r²SCAN with spin–orbit coupling gives Ag3VTe4 (No. 31) a spin-orbit-induced spin splitting in the valence band of 37 meV, a valence-band spin-splitting constant of 0.62 eV Å and a spin splitting of the conduction band of 0.00 meV.

r²SCAN with spin–orbit coupling predicts that Cs2ZnGeTe4 (I-42m) has a spin-orbit-induced spin splitting in the valence band of 0.00 meV, a spin splitting of the conduction band of 0.00 meV and a linear spin-splitting coefficient of the conduction band of 0.12 eV Å.

r²SCAN with spin–orbit coupling predicts that C13H8BrNO3S (P-1) has a spin-orbit-induced spin splitting in the valence band of 0.00 meV, a valence-band spin-splitting constant of 0.00 eV Å, a spin splitting of the conduction band of 0.00 meV and a linear spin-splitting coefficient of the conduction band of 0.00 eV Å.

r²SCAN with spin–orbit coupling gives Ag4ZnF6 (P4/mnc) a spin-orbit-induced spin splitting in the valence band of 0.00 meV, a valence-band spin-splitting constant of 0.00 eV Å, a spin splitting of the conduction band of 0.00 meV and a linear spin-splitting coefficient of the conduction band of 0.00 eV Å.

r²SCAN with spin–orbit coupling gives CdSn2O2BrCl (No. 8) a spin-orbit-induced spin splitting in the valence band of 10 meV and a spin splitting of the conduction band of 2 meV.

r²SCAN with spin–orbit coupling gives Li2Be2O3 (No. 15) a spin-orbit-induced spin splitting in the valence band of 0.00 meV, a valence-band spin-splitting constant of 0.00 eV Å, a spin splitting of the conduction band of 0.00 meV and a linear spin-splitting coefficient of the conduction band of 0.00 eV Å.

r²SCAN with spin–orbit coupling gives Ra2PdO3 (Immm) a spin-orbit-induced spin splitting in the valence band of 0.00 meV, a valence-band spin-splitting constant of 0.00 eV Å, a spin splitting of the conduction band of 0.00 meV and a linear spin-splitting coefficient of the conduction band of 0.00 eV Å.

r²SCAN with spin–orbit coupling gives PdSCl2 (No. 2) a spin-orbit-induced spin splitting in the valence band of 0.00 meV, a valence-band spin-splitting constant of 0.00 eV Å, a spin splitting of the conduction band of 0.00 meV and a linear spin-splitting coefficient of the conduction band of 0.00 eV Å.

r²SCAN with spin–orbit coupling predicts that NaCdInCl6 (P-31c) has a spin-orbit-induced spin splitting in the valence band of 0.00 meV, a valence-band spin-splitting constant of 0.00 eV Å, a spin splitting of the conduction band of 0.00 meV and a linear spin-splitting coefficient of the conduction band of 0.00 eV Å.

r²SCAN with spin–orbit coupling gives KInS2 (No. 15) a spin-orbit-induced spin splitting in the valence band of 0.00 meV, a valence-band spin-splitting constant of 0.00 eV Å, a spin splitting of the conduction band of 0.00 meV and a linear spin-splitting coefficient of the conduction band of 0.00 eV Å.

r²SCAN with spin–orbit coupling predicts that LiSr3TaO6 (R-3c) has a spin-orbit-induced spin splitting in the valence band of 0.00 meV, a valence-band spin-splitting constant of 0.00 eV Å, a spin splitting of the conduction band of 0.00 meV and a linear spin-splitting coefficient of the conduction band of 0.00 eV Å.

r²SCAN with spin–orbit coupling predicts that Li2Pb(OH)6 (No. 14) has a spin-orbit-induced spin splitting in the valence band of 0.00 meV, a valence-band spin-splitting constant of 0.00 eV Å, a spin splitting of the conduction band of 0.00 meV and a linear spin-splitting coefficient of the conduction band of 0.00 eV Å.